| Compound | Case | Functional | Remark | Result |
|---|---|---|---|---|
| the reaction Rh(CH2CHCHCH2)(Cp)* + O* → Rh(CH2CHCHCH)(Cp)* + OH* on Rh(100) | - | harmonic transition-state theory on optB88-vdW//rev-vdW-DF2 | the same calculation in rev-vdW-DF2 missed its lab check on barriers; an adsorbate's ring lies on the surface, and has nearly left its metal | log10 of the forward rate constant in s⁻¹ (200 °C, per site at unit coverages) -0.3; log10 of the forward rate constant in s⁻¹ (300 °C, per site at unit coverages) 1.7; log10 of the forward rate constant in s⁻¹ (400 °C, per site at unit coverages) 3.2; log10 of the backward rate constant in s⁻¹ (300 °C, per site at unit coverages) -0.8 |
| Hf(N(CH3)2)3(NH)* → Hf(N(CH3)2)3* + NH* over Hf/N-terminated HfN(100) | - | harmonic transition-state theory on optB88-vdW//rev-vdW-DF2 | the same calculation in rev-vdW-DF2 missed its lab check on barriers | log10 of the forward rate constant in s⁻¹ (200 °C) -9.5; log10 of the forward rate constant in s⁻¹ (300 °C) -5.7; log10 of the forward rate constant in s⁻¹ (400 °C) -3.0; log10 of the backward rate constant in s⁻¹ (300 °C, per site at unit coverages) 9.8 |
| the reaction NiCl2* → NiCl* + Cl* on Al/Ni-terminated NiAl(110) precovered with 22.4 Ni per nm² | 0.94 nm² cell | harmonic transition-state theory on optB88-vdW//rev-vdW-DF2 | the same calculation in rev-vdW-DF2 missed its lab check on clean surfaces' barriers; the surface itself rearranges; the layer rearranges into a higher form than its reference, and a lower one may exist; an adsorbed state may be short-lived; the saddle has no imaginary mode on a rigid slab; the program warned about an electronic state; the saddle is mainly another motion than the bond's breaking | log10 of the forward rate constant in s⁻¹ (200 °C) 8.5; log10 of the forward rate constant in s⁻¹ (300 °C) 9.2; log10 of the forward rate constant in s⁻¹ (400 °C) 9.6 |
| decomposition of surface-bound H2O to surface-bound OH and H on Ru(0001) with 6.9 coadsorbed CH3 per nm² | slab cell with a surface area of 1.02 nm² | harmonic transition-state theory on r2SCAN+rVV10//rev-vdW-DF2 | the same calculation in rev-vdW-DF2 missed its lab check on clean surfaces' barriers | log10 of the forward rate constant in s⁻¹ (200 °C) 7.9; log10 of the forward rate constant in s⁻¹ (300 °C) 8.7; log10 of the forward rate constant in s⁻¹ (400 °C) 9.3; log10 of the backward rate constant in s⁻¹ (300 °C, per site at unit coverages) 6.6 |
| the reaction Al(CH3)Cl2* → AlCl2* + CH3* on Al/Cu-terminated η2-CuAl(001) (axes b < c < a) | - | harmonic transition-state theory on r2SCAN+rVV10//rev-vdW-DF2 | the same calculation in rev-vdW-DF2 missed its lab check on barriers | log10 of the forward rate constant in s⁻¹ (200 °C) 5.0; log10 of the forward rate constant in s⁻¹ (300 °C) 6.3; log10 of the forward rate constant in s⁻¹ (400 °C) 7.3; log10 of the backward rate constant in s⁻¹ (300 °C, per site at unit coverages) 9.7; log10 of the reaction probability per collision from the gas (300 °C) 0.0 |
| reaction SiH4* + F* → SiH3* + HF* on Ru/Si-terminated CsCl-type RuSi(110) precovered with 12.3 F per nm² | slab cell with a surface area of 0.97 nm² | harmonic transition-state theory on rev-vdW-DF2 | this method missed its lab check on clean surfaces' barriers; the surface itself rearranges; the layer rearranges into a lower form than its reference; an adsorbed state may be short-lived; only a state on top of the layer, and a chemisorbed one may have been missed; it may split as it lands; the layer has a lower arrangement that the search missed; may include a further rebuilding of the surface | log10 of the forward rate constant in s⁻¹ (200 °C, per site at unit coverages) -2.4; log10 of the forward rate constant in s⁻¹ (300 °C, per site at unit coverages) -0.1; log10 of the forward rate constant in s⁻¹ (400 °C, per site at unit coverages) 1.5 |
| reaction Ir(MeCp)(chd)* → Ir(chd)* + (MeCp)* on Ir(100) | chd: 1,3-cyclohexadiene | harmonic transition-state theory on r2SCAN+rVV10//rev-vdW-DF2 | the same calculation in rev-vdW-DF2 missed its lab check on barriers; an adsorbate's ring lies on the surface, and has nearly left its metal | log10 of the forward rate constant in s⁻¹ (200 °C) 6.6; log10 of the forward rate constant in s⁻¹ (300 °C) 7.8; log10 of the forward rate constant in s⁻¹ (400 °C) 8.7 |
| decomposition of surface-bound NH3 to surface-bound NH2 and H on Mo(110) with 1.8 coadsorbed CH2CHCHCH2 per nm² | slab cell with a surface area of 1.12 nm² | harmonic transition-state theory on r2SCAN+rVV10//rev-vdW-DF2 | the same calculation in rev-vdW-DF2 missed its lab check on clean surfaces' barriers; the layer has a lower arrangement that the search missed | log10 of the forward rate constant in s⁻¹ (200 °C) 6.1; log10 of the forward rate constant in s⁻¹ (300 °C) 7.2; log10 of the forward rate constant in s⁻¹ (400 °C) 8.0; log10 of the backward rate constant in s⁻¹ (300 °C, per site at unit coverages) -4.3 |
| the reaction CoCp(CO)2* → CoCp(CO)* + CO* on Si-terminated CoSi2(111) precovered with 6.1 I per nm² | 1.49 nm² cell | harmonic transition-state theory on r2SCAN+rVV10//rev-vdW-DF2 | the same calculation in rev-vdW-DF2 missed its lab check on clean surfaces' barriers; the layer rearranges into a higher form than its reference, and a lower one may exist; the search may have missed a lower arrangement of the layer; may be too fast, as any rise to the separated fragments isn't counted | log10 of the forward rate constant in s⁻¹ (200 °C) 2.5; log10 of the forward rate constant in s⁻¹ (300 °C) 3.7; log10 of the forward rate constant in s⁻¹ (400 °C) 4.6; log10 of the reaction probability per collision from the gas (300 °C, if the layer doesn't block it) -8.5 |
| reaction CoCp(CO)2* → Co(CO)2* + (Cp)* on Co(0001) | - | harmonic transition-state theory on optB88-vdW//rev-vdW-DF2 | the same calculation in rev-vdW-DF2 missed its lab check on barriers; the path may rise further; only an estimate, as no saddle converged | log10 of the forward rate constant in s⁻¹ (200 °C) 0.5; log10 of the forward rate constant in s⁻¹ (300 °C) 2.7; log10 of the forward rate constant in s⁻¹ (400 °C) 4.3; log10 of the backward rate constant in s⁻¹ (300 °C, per site at unit coverages) 1.1; log10 of the reaction probability per collision from the gas (300 °C) 0.0 |
| the reaction SiCl4* → SiCl3* + Cl* on Si-terminated C54-TiSi2(111) precovered with 3.3 (Cp) per nm² | 1.82 nm² cell | harmonic transition-state theory on optB88-vdW//rev-vdW-DF2 | the same calculation in rev-vdW-DF2 missed its lab check on clean surfaces' barriers; may be too fast, as any rise to the separated fragments isn't counted | log10 of the forward rate constant in s⁻¹ (200 °C) 2.6; log10 of the forward rate constant in s⁻¹ (300 °C) 4.5; log10 of the forward rate constant in s⁻¹ (400 °C) 5.9; log10 of the reaction probability per collision from the gas (300 °C, if the layer doesn't block it) -6.8 |
| reaction Ru(chd)(CO)3* → Ru(CO)3* + chd* on Al-terminated RuAl(100) precovered with 14.9 Al per nm² | 1.61 nm² cell, chd: 1,3-cyclohexadiene | harmonic transition-state theory on optB88-vdW//rev-vdW-DF2 | the same calculation in rev-vdW-DF2 missed its lab check on clean surfaces' barriers; the surface itself rearranges; the layer is metastable; DFT didn't follow the whole path; may be too fast, as any rise to the separated fragments isn't counted | log10 of the forward rate constant in s⁻¹ (200 °C) 8.6; log10 of the forward rate constant in s⁻¹ (300 °C) 9.2; log10 of the forward rate constant in s⁻¹ (400 °C) 9.5 |
| Pt(111)-mediated conversion of the BOC(CH3)(CHC(CH3)(O)) adsorbate to acetylacetonate and B adspecies | acac: acetylacetonate | harmonic transition-state theory on r2SCAN+rVV10//rev-vdW-DF2 | the same calculation in rev-vdW-DF2 missed its lab check on barriers | log10 of the forward rate constant in s⁻¹ (200 °C) -4.5; log10 of the forward rate constant in s⁻¹ (300 °C) -1.2; log10 of the forward rate constant in s⁻¹ (400 °C) 1.0; log10 of the backward rate constant in s⁻¹ (300 °C, per site at unit coverages) 10.3 |
| SiBrI2* scission to SiBrI* + I* on Si-terminated ZrSi2 (021) (axis convention c < a < b) | - | harmonic transition-state theory on rev-vdW-DF2 | this method missed its lab check on barriers; no saddle, as the path falls straight to the products | log10 of the forward rate constant in s⁻¹ (200 °C) 12.8; log10 of the forward rate constant in s⁻¹ (300 °C) 12.7; log10 of the forward rate constant in s⁻¹ (400 °C) 12.6; log10 of the backward rate constant in s⁻¹ (300 °C, per site at unit coverages) 4.5 |
| Si3H8* → SiH3SiH2* + SiH3* on NiSi2(111) with Si termination and a CO precoverage of 7.8 per nm² | slab cell with a surface area of 1.15 nm² | harmonic transition-state theory on RPBE//rev-vdW-DF2 | the surface itself rearranges; the layer rearranges into a lower form than its reference; an adsorbed state may be short-lived; the layer has a lower arrangement that the search missed; counts from the reactant's rearranged layer; the top may be too high, as its layer is in a higher form than the reactant's; the layer is metastable; only an estimate, as no saddle converged; the reactant is unbound in this method, so this means little | log10 of the forward rate constant in s⁻¹ (200 °C) -14.8; log10 of the forward rate constant in s⁻¹ (300 °C) -10.2; log10 of the forward rate constant in s⁻¹ (400 °C) -7.0 |
| reaction SiH3Cl* → SiH3* + Cl* on Si-terminated tetragonal MoSi2(112) precovered with 3.6 (Cp) per nm² | slab cell with a surface area of 1.65 nm² | harmonic transition-state theory on r2SCAN+rVV10//rev-vdW-DF2 | the same calculation in rev-vdW-DF2 missed its lab check on clean surfaces' barriers; the barrier may be too high, as the path starts above the reactants' lowest state; the layer rearranges into a higher form than its reference, and a lower one may exist; the search may have missed a lower arrangement of the layer | log10 of the forward rate constant in s⁻¹ (200 °C) -2.1; log10 of the forward rate constant in s⁻¹ (300 °C) 0.3; log10 of the forward rate constant in s⁻¹ (400 °C) 1.9; log10 of the reaction probability per collision from the gas (300 °C, if the layer doesn't block it) -12.9 |